Calculated properties

Q: What does HSE06 hybrid DFT give for a (100) film of Nb2In5 (about 10 Å thick, with Ga for the outermost In)?
A: The theoretical electronic band gap is 0.00 eV.

Q: What does DFT (PBEsol) give for Al replacing Sn (4-fold site) in orthorhombic SrMg2Sn2 [No. 67] (1/12 substitution)?
A: The substitution energy E_sub is 0.59 eV.

Task: estimate the PBEsol+DMFT result for rhombohedral VMnCo4Ga2 [No. 166].
Answer: max. long-lived d moment (PM state) 3.434 μB and largest instantaneous d-shell moment m_inst 3.613 μB

Q: What does DFT (PBEsol) give for rhombohedral RaSnF6 (11-20) [No. 148] (11.3 Å thick)?
A: The E_surf is 0.21 J m-2.

Task: estimate the r2SCAN meta-GGA result for hexagonal Y6Ni2LiCu3Al6 [No. 174].
Answer: DOS within ~0.4 eV of EF 0.688 states/eV per atom

Q: What does mBEEF give for a neutral Cu interstitial in MoCu3Te4 [P-43m] (32-atom cell, from the pure elements) (remark: doubtful: it includes the strain energy of another functional's geometry)?
A: The energy of formation is 0.70 eV.

Q: What does r2SCAN meta-GGA give for monoclinic Ba4SiCl4 (001) [No. 12] (9.7 Å thick)?
A: The CBM depth below vacuum is 2.08 eV.

Q: What does DFT (PBEsol) give for Be substituting for Sn in LiNbO3-type ZnSnO3 [R3c] (1 in 8)?
A: The theoretical max. energy gap near EF is 1.419 eV and the theoretical HOMO-LUMO energy gap ΔEHL is 0.000 eV.
Experimentally, undoped ZnSnO3 (R3c) has a band gap of 3.4 eV.

Q: What does DFT (PBEsol) give for a neutral vacancy on the Cu sublattice in monoclinic Au5Ag2Cu [No. 12] (supercell of 32 atoms)?
A: The DOS within ~0.4 eV of EF is 0.284 states/eV per atom.

Task: estimate the r2SCAN meta-GGA result for Sn2GeSi2 [P1].
Answer: theoretical max. energy gap near EF 0.486 eV and theoretical HOMO-LUMO energy gap ΔEHL 0.486 eV

Task: estimate the mBEEF result for a neutral vacancy on the Pt sublattice (site 1 of 7) in monoclinic Pt11Al5 [No. 10] (32-atom host supercell, Pt-rich regime) (remark: doubtful: it includes the strain energy of another functional's geometry).
Answer: energy of formation 2.30 eV

Task: estimate the rMS-RPBEl result for rhombohedral Mg2Sc2Ag3 (10-11) [No. 166] (8.1 Å thick).
Answer: DOS within ~0.2 eV of EF 0.682 states/eV per atom